Computed values

amorphous SiO₂ with 4.1 OH groups/nm², C atom (in a molecule with no bond to the surface; bonded to N and 2 C; C-N 1.36 Å, C-C 1.39 to 1.41 Å) of intact adsorbed benzotriazole, adsorbate coverage of 0.69 per nm² by PBEsol ΔSCF on r2SCAN+rVV10 geometries (remark: not checked against measurements; one small patch, and a learned potential made the glass; the surface is metastable, as it has a lower form) -> core-level C 1s binding-energy shift (relative to C bonded to N and 2 C in gaseous benzotriazole, 1.36, 1.39 and 1.41 Å from its heavy neighbours) -0.29 eV